DFT results

compound  space group  case  method  remark  result
In6TeS2Se3  -  Cl replacing Se (site 1 of 3) in a sheet, 11.1% Cl  BLYP+D3(BJ)  doubtful  work function φ 3.51 eV
B4PAsBi2  R3m  -  DFT-PBEsol  -  V/N 16.2 Å3/atom
Ru2Ni6InSi15  Cm  -  rev-vdW-DF2  -  density of states within about 0.4 eV of the Fermi energy 0.268 states/eV per atom
NbMo2SSe5  Cm  2D sheet, 2 layers  HSE06+D3(BJ)  -  computed Eg 0.00 eV
(010)-oriented LuWO4 surface  P2/c  5.5 Å film  DFT-HSE06  -  computed Eg 0.00 eV
La2AlGe2  P4/mbm  neutral H interstitial, 30-atom cell, from the pure elements  DFT-PBEsol  -  formation enthalpy -0.29 eV
(110)-oriented B2 ScPt surface  Pm-3m  9.2 Å film  DFT-HSE06  -  density of states within about 0.2 eV of the Fermi energy 0.359 states/eV per atom
Ti2NbSn  P4/mmm  -  DFT (LDA)  -  density of states within about 0.4 eV of the Fermi energy 0.905 states/eV per atom